{"compound": "C2SiTi", "space_group": "Pmm2", "system": "fixed PbSiC2 cell", "method": "DFT-LDA", "calculated energy gap [eV]": 0.0}
{"compound": "MnO4Rb3", "space_group": "I-42m", "system": "pressurized to 0.5 GPa", "method": "DD-r2SCANH", "magnetic moment per atom [μB per atom]": 0.2}
{"compound": "AgPt5", "space_group": "P4/mmm", "system": "(100)-plane biaxial strain: -0.8%", "method": "MACE-MPA-0 (machine-learned potential)", "average volume per atom [Å3/atom]": 16}
{"compound": "C9Cl5N", "space_group": "P-1", "method": "r2SCAN+D3(BJ)", "average volume per atom [Å3/atom]": 17}
{"compound": "Al5P2AsSb2", "space_group": "P1", "method": "GGA-PBEsol", "remark": "doubtful: it relaxed to a cell whose proportions differ from the given one's by over 8%", "conduction-band effective mass [m0]": 0.32}
{"compound": "ordered Mg0.5Zn0.5Bi2Se4", "space_group": "R3m", "method": "HSE", "calculated energy gap [eV]": 0.9}
{"compound": "Se8TaV2W", "space_group": "Imm2", "system": "spin-polarized, FM", "method": "r²SCAN", "D(E) averaged from about 0.4 eV below to about 0.4 eV above EF [states/eV per atom]": 0.332, "spin polarisation near the Fermi level [%]": 1.29, "largest on-site spin moment [μ_B]": 1.122}
{"compound": "CH4N2S", "space_group": "P21212", "method": "HSE12s+SOC", "calculated energy gap [eV]": 4.3}
{"compound": "Au4HfHg", "space_group": "C2/m", "method": "DFT-LDA", "D(E) averaged from about 0.2 eV below to about 0.2 eV above EF [states/eV per atom]": 0.334}
{"compound": "Fr3Na2AgSbP", "space_group": "R3m", "method": "r²SCAN", "directionally averaged hole effective mass (harmonic mean) [m0]": 0.973}
{"compound": "CoV4", "space_group": "Fmmm", "system": "pressurized to 12 GPa", "method": "MACE-MPA-0 (machine-learned potential)", "average volume per atom [Å3/atom]": 12}
{"compound": "SrVSbO6", "space_group": "P-1", "system": "P-1 order with 67% unlike pairs", "method": "r²SCAN", "average volume per atom [Å3/atom]": 14}
{"compound": "Pd8TeSe", "space_group": "C2", "system": "+1% biaxial strain in the (001) plane", "method": "HSE03", "D(E) averaged from about 0.2 eV below to about 0.2 eV above EF [states/eV per atom]": 0.505}
{"compound": "Ba2Br2MgS2", "space_group": "I4/mmm", "system": "ε_biax = +3.6% in the (001) plane, all other strains zero", "method": "SevenNet-0 (machine-learned potential)", "strain energy per atom [meV/atom]": 19.63, "mean biaxial stress (tension positive) [GPa]": 2.640}
{"compound": "ClN3", "space_group": "Cmc21", "system": "pressurized to 1 GPa", "method": "rev-vdW-DF2", "conduction-band effective mass [m0]": 1.39}
{"compound": "Ba5S6Sn", "space_group": "C2/m", "method": "AK13", "remark": "doubtful", "conduction-band effective mass [m0]": 0.66}
{"compound": "cubic perovskite NaNbO3", "method": "HSE", "remark": "without LO-TO splitting", "maximum zone-center phonon frequency (no LO-TO splitting) [cm⁻¹]": 536}
{"compound": "Si", "space_group": "C2/m", "system": "(010)-plane biaxial strain: +2.4%", "method": "GFN1-xTB (tight binding)", "lowest zone-centre optic mode frequency (negative when imaginary) [cm⁻¹]": 96.36}
{"compound": "Hf2MnSn2Zr4", "space_group": "Amm2", "method": "WC", "D(E) averaged from about 0.2 eV below to about 0.2 eV above EF [states/eV per atom]": 1.003}
{"compound": "BaCaCo2O8", "space_group": "C2", "system": "on the lattice of BaCaIr2O8", "method": "SOGGA", "magnetic moment per atom [μB per atom]": 0.2}
{"compound": "Au2V", "space_group": "P6/mmm", "method": "r²SCAN", "remark": "not the ground state; doubtful", "lowest zone-centre optic mode frequency (negative when imaginary) [cm⁻¹]": 29.82}
{"compound": "MgSn2Y3", "space_group": "P4/mmm", "method": "r²SCAN", "heat of formation [eV per atom]": -0.5}
{"compound": "ordered Cd0.5Zn0.5Se0.75Te0.25", "space_group": "C2", "system": "(001)-plane biaxial strain: +0.5%", "method": "mBEEF", "directionally averaged hole effective mass (harmonic mean) [m0]": 0.271}
{"compound": "AgAuBr5", "space_group": "C2/m", "system": "(100)-plane biaxial strain: -1.6%", "method": "HSE06+D3(BJ)", "remark": "doubtful: the k-mesh, or the interpolation on it, may be too coarse", "D(E) averaged from about 0.2 eV below to about 0.2 eV above EF [states/eV per atom]": 0.064}
{"compound": "AlCu3Pt2TaTi", "space_group": "Pmm2", "system": "(001)-plane biaxial strain: -2%", "method": "EAM (force field)", "remark": "doubtful: it relaxed to a cell whose proportions differ from the given one's by over 8%", "strain energy per atom [meV/atom]": 5.231, "mean biaxial stress (tension positive) [GPa]": -3.119}
{"compound": "C10H4F2O2S", "space_group": "Pnma", "method": "DFT-LDA", "conduction-band effective mass [m0]": 3.13}
{"compound": "Li3Mg", "space_group": "Fm-3m", "method": "GGA-PBEsol", "average volume per atom [Å3/atom]": 20}
{"compound": "Lu", "space_group": "P63/mmc", "method": "r²SCAN", "remark": "without LO-TO splitting", "maximum zone-center phonon frequency (no LO-TO splitting) [cm⁻¹]": 127}
{"compound": "Ag8Cu", "space_group": "C2/m", "system": "(100)-plane biaxial strain: +3%", "method": "EAM (force field)", "strain energy per atom [meV/atom]": 13.95, "mean biaxial stress (tension positive) [GPa]": 4.281}
{"compound": "Co4NiPd", "space_group": "Amm2", "method": "EAM (force field)", "VRH shear modulus G [GPa]": 56.37, "modulus of elasticity (Hill average) [GPa]": 152.7, "Poisson's ratio (Hill)": 0.354, "longitudinal wave speed cL in a polycrystal [km s⁻¹]": 5.161, "speed of sound (shear waves, polycrystal) [km s⁻¹]": 2.451, "elastic Debye temperature θD [K]": 360.3}
{"compound": "Gd3TiO", "space_group": "P-4m2", "method": "MACE-MPA-0 (machine-learned potential)", "bulk modulus B0 [GPa]": 71}
{"compound": "CaGeO7SiZr", "space_group": "P1", "system": "ε_biax = -2.4% in the (001) plane, all other strains zero", "method": "HSE", "calculated energy gap [eV]": 6.7}